DFT results

Crystal	Space group	Case	Method	Remark	Result
Al<sub>2</sub>NbPt<sub>3</sub> (101)	P4/mmm, No. 123	t<sub>film</sub> = 10.9 Å	r2SCAN+SOC	-	WF 4.50 eV
BaCaZn	P4/nmm	(100) surface, 9.6 Å film	DFT (PBEsol)	doubtful	density of states within about 0.2 eV of the Fermi energy 1.012 states/eV per atom
Zr3Pt3Zn2Ga	Amm2	-	DFT (PBEsol)	-	cell volume per atom 17.1 Å³ per atom
Cu<sub>4</sub>NbPt	F-43m, No. 216	Au substituting for Cu (Au<sub>Cu</sub>), 1 of 16 replaced	DFT (PBEsol)	-	density of states within about 0.4 eV of the Fermi energy 0.501 states/eV per atom
Co<sub>3</sub>Si (101)	I4/mcm, No. 140	t<sub>film</sub> = 4.0 Å	r2SCAN meta-GGA	doubtful	surface energy σ 1.79 J m-2
CdLiRbS<sub>2</sub>	I-4m2, No. 119	neutral Li vacancy (V<sub>Li</sub>), pure-element reservoirs, 25-atom supercell	SCAN+rVV10	doubtful: it includes the strain energy of another functional's geometry	formation enthalpy 3.40 eV
ordered ZrRhSb<sub>0.5</sub>As<sub>0.5</sub>	P-4m2, No. 115	-	PET-MAD-S 1.6 (machine-learned potential)	-	elastic Debye temperature θ<sub>D</sub> 331.7 K
ordered GaAs<sub>0.4</sub>Sb<sub>0.6</sub>	Cm, No. 8	neutral As vacancy (V<sub>As</sub>) (site 2 of 2), supercell size: 30 atoms	HSE06 hybrid DFT	-	theoretical max. energy gap near E<sub>F</sub> 0.201 eV; theoretical highest occupied to lowest unoccupied eigenvalue gap 0.000 eV
SeV	P6<sub>3</sub>/mmc, No. 194	-	DFT (PBEsol)	not the ground state	density of states within about 0.4 eV of the Fermi energy 0.994 states/eV per atom; spin polarization ratio near the Fermi energy 45.90 %; largest local magnetic moment (spin contribution) 1.824 μ_B
CoGaIrV	F-43m, No. 216	Au substituting for Co (Au<sub>Co</sub>), 1 of 8 replaced	r2SCAN meta-GGA	-	lattice constant a 5.967 Å; mean distance between the dopant and its 8 nearest neighbours 2.665 Å; ΔV<sub>atom</sub>/V<sub>atom</sub> 1.810 %
GaMo<sub>4</sub>Se<sub>8</sub>	I-4m2, No. 119	-	r2SCAN meta-GGA	-	largest local magnetic moment (spin contribution) 0.212 μ_B
GeHfO<sub>3</sub> (11-20)	R3m, No. 160	t<sub>film</sub> = 5.8 Å	r2SCAN meta-GGA	-	conduction band minimum below the vacuum level 2.66 eV
CoGeTi (100)	Pnma, No. 62	t<sub>film</sub> = 12.3 Å	HSE06 hybrid DFT	-	WF 2.86 eV
Ag<sub>6</sub>Au<sub>5</sub>Ga	C2/m, No. 12	neutral Ag-on-Au antisite (Ag<sub>Au</sub>) (next to 6 Ag, 4 Au and 2 Ga), supercell size: 36 atoms	HSE06 hybrid DFT	-	density of states within about 0.4 eV of the Fermi energy 0.240 states/eV per atom
Hf3Se2	-	neutral Hf vacancy (8-fold site) in a sheet, 20-atom cell	N12	doubtful	WF 3.86 eV
CSb<sub>3</sub>Zr<sub>5</sub>	P6<sub>3</sub>/mcm, No. 193	Na substituting for Zr (Na<sub>Zr</sub>) (17-fold site), 1 of 20 replaced	r2SCAN+SOC	-	density of states within about 0.4 eV of the Fermi energy 0.460 states/eV per atom
sodalite-type Al<sub>6</sub>Ca<sub>4</sub>O<sub>13</sub>	-	Rh substituting for Al (Rh<sub>Al</sub>), 1 of 12 replaced	HSE06 hybrid DFT	doubtful	theoretical max. energy gap near E<sub>F</sub> 2.532 eV
CoMoRu<sub>5</sub>	P3m1, No. 156	-	PET-OMat-S (machine-learned potential)	-	formation energy 0.07 eV/atom
AlCo<sub>2</sub>Si	-	(110)-oriented film, slab thickness of about 8 Å, indexed in the ordered cell, Al atoms nearest the surface replaced with In	GAM	-	theoretical band gap 0.00 eV
Hf<sub>4</sub>SSe<sub>9</sub>Ta	P1, No. 1	-	optB88-vdW	-	density of states within about 0.4 eV of the Fermi energy 0.267 states/eV per atom
ordered PbIn<sub>1.5</sub>Ga<sub>0.5</sub>O<sub>4</sub>	R-3m, No. 166	-	r2SCAN meta-GGA	-	direction-averaged hole mass m<sub>h</sub> (harmonic mean) 1.092 mₑ; enthalpy of mixing ΔH<sub>mix</sub> from the Fd-3m end members PbIn<sub>2</sub>O<sub>4</sub> and PbGa<sub>2</sub>O<sub>4</sub> -13.53 meV/atom
AgAl<sub>3</sub>Ta<sub>2</sub>	P6<sub>3</sub>/mmc, No. 194	-	SevenNet-0 (machine-learned potential)	-	bulk modulus B 138 GPa
Ca6ZnGa	I4/mmm	-	DFT (PBEsol)	-	formation energy -0.18 eV/atom
ordered Cd<sub>0.25</sub>Hg<sub>0.75</sub>Se	Pmn2<sub>1</sub>, No. 31	P substituting for Se (P<sub>Se</sub>) (site 1 of 3), 1 of 16 replaced	DFT (PBEsol)	-	ΔE<sub>sub</sub> 1.37 eV
Ba<sub>2</sub>F<sub>6</sub>Pb (100)	Immm, No. 71	t<sub>film</sub> = 4.3 Å	DFT-LDA	doubtful: it includes the strain energy of another functional's geometry	surface energy σ 0.56 J m-2
C<sub>3</sub>N<sub>4</sub>Ti<sub>2</sub>W<sub>5</sub>	P3m1, No. 156	-	HSE06 hybrid DFT	-	c<sub>33</sub> 819.8 GPa; c<sub>44</sub> 202.3 GPa; isotropic Poisson ratio (VRH) 0.255
BaH<sub>4</sub>Mg	Cmcm, No. 63	Ga substituting for Mg (Ga<sub>Mg</sub>), 1 of 8 replaced	revTPSS	doubtful: it includes the strain energy of another functional's geometry	ΔE<sub>sub</sub> 2.74 eV
Au<sub>3</sub>Sb<sub>2</sub>Sn<sub>2</sub>	C2/m, No. 12	Ag substituting for Au (Ag<sub>Au</sub>) (7-fold site), 1 of 12 replaced	MS1	-	density of states within about 0.4 eV of the Fermi energy 0.412 states/eV per atom
HgTe	F-43m	Si substituting for Te, 1 in 27	DFT (PBEsol)	-	theoretical highest occupied to lowest unoccupied eigenvalue gap 0.000 eV
Sr2Pt4NiSi3	P-4m2	Sn substituting for Si (5-fold site), 1 in 12	r2SCAN+SOC	-	density of states within about 0.4 eV of the Fermi energy 0.597 states/eV per atom
L10 FeNi	P4/mmm, No. 123	Pd substituting for Fe (Pd<sub>Fe</sub>), 25% Pd-doped	PBEsol+DMFT	-	largest persistent d-electron local moment in the paramagnet 2.497 μ_B; largest unscreened (instantaneous) d-shell local moment 2.731 μ_B
RuPtNi2Al2	P4mm	-	PET-OMat-S (machine-learned potential)	-	bulk modulus B 189 GPa